Pd4Ir4GeSi7 in Pm, #6 | PET-OMat-S (machine-learned potential) | bulk modulus: 173 GPa
MoWN2 in P3m1, #156 | PET-OMAD-S (machine-learned potential) | bulk modulus: 358 GPa
GaInCu2O4 in P-3m1, #164 | DFT-PBE | bulk modulus: 130 GPa
PbSnSi6 in P-42m, #111 | GFN1-xTB (tight binding) | bulk modulus: 73 GPa
WAs in I41md | DFT-PBE | bulk modulus: 202 GPa
NbZrF6 in Fm-3m, #225 | DFT-PBE | bulk modulus: 93 GPa
Pt in Fm-3m | DFT (LDA) | bulk modulus: 303 GPa [observed: bulk modulus 282.7 GPa (fcc, 300 K)]
HgCdSeTe in P3m1, #156 | DFT-PBE | bulk modulus: 38 GPa
AlCuPt in P3m1, #156 | PET-OMat-S (machine-learned potential) | bulk modulus: 144 GPa
2H-tungsten(IV) sulfide | rVV10 | bulk modulus: 60 GPa [observed: bulk modulus 61 GPa]
Hg3STe2 in I-4m2, #119 | MACE-MPA-0 (machine-learned potential) | bulk modulus: 38 GPa
Sc2Al2As3N in I4/mmm | DFT-PBEsol | bulk modulus: 101 GPa